Simulation summary

r2SCAN+D3(BJ)-ATM predicts that the (1 0 0) surface of ZrZn2Ge2 (space group Cmcm, No. 63) (7.6 Å slab) has a near-Fermi-level density of states (DOS, window half-width ≈ 0.2 eV) of 0.406 states/eV per atom.
MS0 predicts that the (0 0 1) surface of VTi3C3 (space group Cmcm, No. 63) (10.8 Å slab) has a near-Fermi-level density of states (DOS, window half-width ≈ 0.2 eV) of 0.465 states/eV per atom.
r2SCAN predicts that the (0 1 0) surface of GaNi4Ta (space group C2/m, No. 12) (15.5 Å slab) has a near-Fermi-level density of states (DOS, window half-width ≈ 0.2 eV) of 0.634 states/eV per atom.
r2SCAN+SOC gives the (110) surface of Fr2NbBr6 (space group Fm-3m) (11.4 Å film) a near-Fermi-level density of states (DOS, window half-width ≈ 0.2 eV) of 1.308 states/eV per atom.
r2SCAN gives the (1 0 0) surface of ScYTe (space group P4/nmm, No. 129) (8.4 Å slab) a near-Fermi-level density of states (DOS, window half-width ≈ 0.2 eV) of 0.922 states/eV per atom.
HISS predicts that the (100) surface of Fe4Co3Pd (space group I4/mmm) (7.7 Å film) has a near-Fermi-level density of states (DOS, window half-width ≈ 0.2 eV) of 0.166 states/eV per atom, a spin polarization around the Fermi energy of 19.58 % and a maximum local spin moment of 3.431 μB.
r2SCAN gives the (110) surface of Nb5Mo3 (space group P4/mmm) (6.8 Å film) (remark: doubtful) a near-Fermi-level density of states (DOS, window half-width ≈ 0.2 eV) of 0.959 states/eV per atom.
r2SCAN+SOC predicts that AgBa2Si (space group R3m, No. 160) has a near-Fermi-level density of states (DOS, window half-width ≈ 0.2 eV) of 0.552 states/eV per atom and a mean Fermi velocity ⟨vF⟩ of 3.137 10⁵ m/s.
PBEsol predicts that the (10-10) surface of CoTi5 (space group P6_3/mmc, No. 194) (9.4 Å slab) has a near-Fermi-level density of states (DOS, window half-width ≈ 0.2 eV) of 1.173 states/eV per atom.
r2SCAN gives the (10-10) surface of AuMgBa (space group P-62m, No. 189) (21.0 Å slab) a near-Fermi-level density of states (DOS, window half-width ≈ 0.2 eV) of 0.713 states/eV per atom.
HSE12s gives the (001) surface of Sc3Au2Ga4 (space group C2/m) (14.6 Å film) a near-Fermi-level density of states (DOS, window half-width ≈ 0.2 eV) of 0.343 states/eV per atom.
r2SCAN+SOC predicts that the (110) surface of Sr2AgZn (space group P4/mmm) (10.9 Å film) has a near-Fermi-level density of states (DOS, window half-width ≈ 0.2 eV) of 0.809 states/eV per atom.